the reaction Pt(CH3)3(Cp)* → Pt(CH3)3* + (Cp)* on Si-terminated PtSi(011) (axes b < a < c) precovered with 3.8 CH3 per nm², 1.58 nm² cell | rev-vdW-DF2 (remark: the barrier may be too high, as the path starts above the reactants' lowest state; the saddle has no imaginary mode on a rigid slab; further bonds break past the saddle) | breaking Pt-C bond distance at the TS 2.50 Å | total net Bader charge of the adsorbed species in the TS geometry -0.49 e | ZPE correction to Ea,fwd -0.04 eV